HSE06 on r2SCAN geometries gives an In atom (bonded to 6 O; 2.50 Å from the defect) at interstitial H (charge +1; as a hydroxyl; nearest metals Zn at 2.3 Å, In at 2.4 Å, In at 2.5 Å, Zn at 2.6 Å and In at 3.0 Å) in amorphous In-Ga-Zn oxide (In:Ga:Zn = 5:1:6) (remark: such values missed their lab check, which had only other elements; a learned potential made the glass) a C_Q(¹¹⁵In) of -100 MHz.

r2SCAN gives an In atom (neighbours O at 2.09, 2.14, 2.20, 2.28 and 2.31 Å; H at 1.83 Å; nearest metal Zn at 3.00 Å; 1.83 Å from the defect) at an O vacancy holding one H (charge -1; as H on metal; the missing O was bonded to 3 In and 1 Zn; nearest metals Zn at 1.7 Å, In at 2.0 Å, In at 2.3 Å, In at 2.3 Å and Zn at 3.0 Å) in amorphous InGaZnO4 (remark: such values missed their lab check, which had only other elements; a learned potential made the glass; it may ionize in a larger cell; metals trap two of the electrons, and in HSE06 such forms are almost never as stable as charge +1) a C_Q(¹¹⁵In) of 283 MHz and an EFG asymmetry parameter η of 0.37.

HSE06 on r2SCAN geometries gives an In atom (bonded to 6 O; 3.72 Å from the defect) at an O vacancy (charge 0; the missing O was bonded to 4 In; nearest metals In at 1.8 Å, In at 2.0 Å, In at 2.6 Å, In at 3.0 Å and In at 3.7 Å) in amorphous In2O3 (remark: such values missed their lab check, which had only other elements; a learned potential made the glass; it may ionize in a larger cell) a C_Q(¹¹⁵In) of 169 MHz.

HSE06 on r2SCAN geometries gives an In atom (bonded to 6 O at 2.10 to 2.47 Å) in indium zinc oxide (amorphous, 1 In per 1 Zn) (defect-free quenched configuration #4) (remark: such values missed their lab check, which had only other elements; a learned potential made the glass) a C_Q(¹¹⁵In) of 186 MHz.

LAK on r2SCAN geometries predicts that an In atom (bonded to 5 O; 2.60 Å from the defect) at interstitial H (charge -1; as a hydroxyl; nearest metals Zn at 2.5 Å, Zn at 2.6 Å, In at 2.6 Å, In at 2.6 Å and In at 2.8 Å) in amorphous In-Zn oxide (In:Zn = 2:1) (remark: such values missed their lab check, which had only other elements; a learned potential made the glass; it may ionize in a larger cell; metals trap two of the electrons, and in HSE06 such forms are almost never as stable as charge +1; includes a lasting rearrangement of the glass) has a C_Q(¹¹⁵In) of 111 MHz.

HSE06 on r2SCAN geometries predicts that an In atom (bonded to 5 O; 2.57 Å from the defect) at interstitial H (charge +1; as a hydroxyl; nearest metals In at 2.5 Å, In at 2.6 Å, Zn at 2.8 Å, In at 3.1 Å and Ga at 3.3 Å) in amorphous In-Ga-Zn oxide (In:Ga:Zn = 10:1:1) (remark: such values missed their lab check, which had only other elements; a learned potential made the glass) has a C_Q(¹¹⁵In) of -128 MHz.

HSE06 on r2SCAN geometries predicts that an In atom (bonded to 6 O at 2.14 to 2.28 Å) in a-InGaZnO (In:Ga:Zn = 3:1:1) (defect-free quenched configuration #2) (remark: such values missed their lab check, which had only other elements; a learned potential made the glass) has a C_Q(¹¹⁵In) of -186 MHz.

HSE06 on r2SCAN geometries gives an In atom (with a share of the trapped electrons; neighbours O at 2.11, 2.23, 2.27 and 2.32 Å; nearest metal Zn at 2.53 Å; 2.53 Å from the defect) at interstitial H (charge -1; as a hydroxyl; nearest metals Zn at 2.3 Å, In at 2.5 Å, In at 2.6 Å, In at 2.6 Å and In at 2.8 Å) in amorphous In-Ga-Zn oxide (In:Ga:Zn = 4:1:1) (remark: such values missed their lab check, which had only other elements; a learned potential made the glass; it may ionize in a larger cell; metals trap two of the electrons, and in HSE06 such forms are almost never as stable as charge +1) a C_Q(¹¹⁵In) of -346 MHz and an EFG asymmetry parameter η of 0.18.